DFT results

Within harmonic transition-state theory on rev-vdW-DF2, C2H2* splitting into 2 CH* on Si-terminated Mo3Si(110) precovered with 17.7 Si per nm² (surface cell area 1.35 nm²) (remark: this method missed its lab check on clean surfaces' barriers; the surface itself rearranges; an adsorbed state may be short-lived; the search may have missed a lower arrangement of the layer; the barrier may be too low, as DFT didn't follow the whole path) is found to have a log10 kb (s⁻¹ per site, unit coverages) at 300 °C of -1.2.

Within harmonic transition-state theory on optB88-vdW//rev-vdW-DF2, the reaction Hf(N(CH3)2)4* + H* → Hf(N(CH3)2)3* + HN(CH3)2* on Hf/N-terminated HfN(100) (remark: the same calculation in rev-vdW-DF2 missed its lab check on barriers; the saddle is only one stage's, and another may be higher; DFT didn't follow the whole path) is found to have a log10 kb (s⁻¹ per site, unit coverages) at 300 °C of -0.2.

SiH3Cl* → SiH3* + Cl* on TaSi2(10-12), Si-terminated, 3.9 N(CH3)2 nm⁻² precoverage (surface cell area 1.53 nm²) was studied in harmonic transition-state theory on r2SCAN+rVV10//rev-vdW-DF2 (remark: the same calculation in rev-vdW-DF2 missed its lab check on clean surfaces' barriers; the surface itself rearranges; the layer rearranges into a higher form than its reference, and a lower one may exist), where its log10 kb (s⁻¹ per site, unit coverages) at 300 °C equals -2.1.

the reaction Si2H6* → 2 SiH3* on Co/Si-terminated CoSi(100) precovered with 13.7 Si per nm² (1.17 nm² cell) was studied in harmonic transition-state theory on RPBE//rev-vdW-DF2, where its log10 kb (s⁻¹ per site, unit coverages) at 300 °C equals -11.7 and its log10 of the reactive sticking coefficient at 300 °C equals -15.9.

Within harmonic transition-state theory on rev-vdW-DF2, the reaction Ir(C2H4)2(Cp)* + O* → Ir(cyclo[CCHCHCHCH])(C2H4)2* + OH* on Ir(100) (remark: this method missed its lab check on barriers; an adsorbate's ring lies on the surface, and has nearly left its metal; DFT didn't follow the whole path) is found to have a log10 kb (s⁻¹ per site, unit coverages) at 300 °C of -18.2.

Within harmonic transition-state theory on rev-vdW-DF2, the dissociation step O2(a) → 2 O(a) over Ru(0001) with an adlayer of 5.9 CH3 per nm² (surface cell area 1.02 nm²) (remark: this method missed its lab check on clean surfaces' barriers) is found to have a log10 kb (s⁻¹ per site, unit coverages) at 300 °C of -15.4.

Within harmonic transition-state theory on r2SCAN+rVV10//rev-vdW-DF2, the reaction Co(tmeda)Cl* → CoCl* + tmeda* on Co(0001) (tmeda: tetramethylethylenediamine) (remark: the same calculation in rev-vdW-DF2 missed its lab check on barriers; no saddle, and the path may rise further) is found to have a log10 kb (s⁻¹ per site, unit coverages) at 300 °C of 8.3.

H2O(ads) → OH(ads) + H(ads) on Mo(110) at a Cl precoverage of 8.9 nm⁻² (surface cell area 1.12 nm²) was studied in harmonic transition-state theory on r2SCAN+rVV10//rev-vdW-DF2 (remark: the same calculation in rev-vdW-DF2 missed its lab check on clean surfaces' barriers; the layer rearranges into a higher form than its reference, and a lower one may exist; the barrier may be too high, as the path starts above the reactants' lowest state), where its log10 kb (s⁻¹ per site, unit coverages) at 300 °C equals -2.3.

the dissociation of adsorbed O2 into 2 adsorbed O atoms on Rh(211) at an EtCp coverage of 1.7 nm⁻² (surface cell area 1.78 nm²) was studied in harmonic transition-state theory on rev-vdW-DF2 (remark: this method missed its lab check on clean surfaces' barriers), where its log10 kb (s⁻¹ per site, unit coverages) at 300 °C equals -11.3.

the reaction Al(CH3CH(CH2)CH3)2(iPr-amd)* → Al(CH3CH(CH2)CH3)2* + iPr-amd* on Al/Cu-terminated η2-CuAl(001) (axes b < c < a) (iPr-amd: N,N'-diisopropylacetamidinate) was studied in harmonic transition-state theory on RPBE//rev-vdW-DF2 (remark: no saddle, as the path falls straight to the products), where its log10 kb (s⁻¹ per site, unit coverages) at 300 °C equals 1.2 and its log10 of the reactive sticking coefficient at 300 °C equals -20.9.

Within harmonic transition-state theory on rev-vdW-DF2, the Si3H8* → SiH3SiH2SiH2* + H* step on NiSi(111) with Ni/Si termination and a dmap precoverage of 1.9 nm⁻² (1.54 nm² cell, dmap: 1-dimethylamino-2-propoxide) (remark: this method missed its lab check on clean surfaces' barriers; the layer rearranges into a lower form than its reference; the layer has a lower arrangement that the search missed; getting through the layer probably has a higher barrier; no saddle, as the path falls straight to the products) is found to have a log10 kb (s⁻¹ per site, unit coverages) at 300 °C of 1.6.

Within harmonic transition-state theory on optB88-vdW//rev-vdW-DF2, the reaction SiH2Cl2* → SiHCl2* + H* on Si-terminated NbSi2(10-12) precovered with 13.7 Si per nm² (1.53 nm² cell) (remark: the same calculation in rev-vdW-DF2 missed its lab check on clean surfaces' barriers; the surface itself rearranges; the layer has a lower arrangement that the search missed) is found to have a log10 kb (s⁻¹ per site, unit coverages) at 300 °C of -1.5.

Within harmonic transition-state theory on rev-vdW-DF2, the SiH3Cl* → SiH3* + Cl* step on CsCl-type RuSi(110) with Ru/Si termination and 16.5 Ru atoms nm⁻² of precoverage (surface cell area 0.97 nm²) (remark: this method missed its lab check on clean surfaces' barriers; the surface itself rearranges; the program warned about an electronic state; only an estimate, as no saddle converged; may be too fast, as any rise to the separated fragments isn't counted; a reactant or product has no intact minimum) is found to have a log10 kb (s⁻¹ per site, unit coverages) at 300 °C of -14.1.

Within harmonic transition-state theory on RPBE//rev-vdW-DF2, the reaction SiH3Cl* → SiH3* + Cl* on Ni-terminated δ-Ni2Si(100) (axes b < a < c) precovered with 2.9 PF3 per nm² (1.05 nm² cell) (remark: the layer rearranges into a higher form than its reference, and a lower one may exist; the barrier may be too high, as the path starts above the reactants' lowest state) is found to have a log10 kb (s⁻¹ per site, unit coverages) at 300 °C of 4.1.

the reaction Ti(N(CH3)2)3(Cp)* + H* → Ti(N(CH3)2)2(Cp)* + HN(CH3)2* on Si/Ti-terminated C54-TiSi2(131) (axes a < b < c) was studied in harmonic transition-state theory on r2SCAN+rVV10//rev-vdW-DF2 (remark: the same calculation in rev-vdW-DF2 missed its lab check on barriers; only an estimate, as no saddle converged), where its log10 kb (s⁻¹ per site, unit coverages) at 300 °C equals -16.2.

the Al(CH3)2ClF + RuF4 → Ru(CH3)F4 + Al(CH3)ClF reaction with all species adsorbed on Al/Ru-terminated RuAl(110) was studied in harmonic transition-state theory on optB88-vdW//rev-vdW-DF2 (remark: the same calculation in rev-vdW-DF2 missed its lab check on barriers; only an estimate, as no saddle converged; further bonds break past the saddle), where its log10 kb (s⁻¹ per site, unit coverages) at 300 °C equals 1.2.